First-principles data

According to rev-vdW-DF2//r2SCAN+rVV10, MoCl5 adsorbed on hydroxylated m-ZrO₂(1̄11) with 4.5 bridging OH/nm² (1.33 nm² periodic slab model) (remark: not checked against measurements; includes a rearrangement of the surface) has a molecular adsorption energy, E(surface + molecule) − E(surface) − E(molecule) of -2.80 eV.